Computed values

| Crystal | Symmetry | Method | Mean atomic volume [Å³ per atom] |
|---|---|---|---|
| KBe$_4$SiAs$_2$ | P4/mmm, #123 | r²SCAN | 16.8 |